Simulation summary

When TiP2 in Pnma is calculated with r2SCAN with spin–orbit coupling (remark: The undoped crystal's own electrons and holes change the coefficient by 10 μV/K or more up to 10²¹ per cm³ at 300 K, up to 10²¹ at 600 K and up to 10²¹ at 900 K, and the second set's often at heavier doping and lower temperature too. Those values, of which some even have their sign reversed, hang on the overlap, and on giving electrons and holes the same relaxation time. r2SCAN can close a real gap), the Seebeck coefficient S_a of the undoped material at 300 K is -16 μV K⁻¹, the intrinsic S_bb(600 K) is -2 μV K⁻¹ and the intrinsic S_bb(900 K) is -4 μV K⁻¹.
When C14 HfAl2 in P6_3/mmc, hexagonal is calculated with r2SCAN with spin–orbit coupling (remark: The undoped crystal's own electrons and holes change the coefficient by 10 μV/K or more up to 10²¹ per cm³ at 300 K, up to 10²¹ at 600 K and up to 10²¹ at 900 K, and the second set's often at heavier doping and lower temperature too. Those values, of which some even have their sign reversed, hang on the overlap, and on giving electrons and holes the same relaxation time. HSE06 gives these bands no gap), the Seebeck coefficient S_a of the undoped material at 600 K is 0 μV K⁻¹.
When Rb2Hg2PdCl8 in C2/m, monoclinic is calculated with r2SCAN with spin–orbit coupling (remark: The holes are so heavy that they may hop rather than move in bands, which the calculation assumes), the undoped Seebeck coefficient along the second-best conducting direction at 900 K is 267 μV K⁻¹ and the thermoelectric power of the undoped crystal along its least conducting principal axis at 900 K is 82 μV K⁻¹.
We ran HSE06 with spin–orbit coupling on Ag4TeO5 in I4/m, tetragonal and found that its thermoelectric power of the undoped crystal at 600 K is -579 μV K⁻¹ and its thermoelectric power of the undoped crystal at 900 K is -404 μV K⁻¹.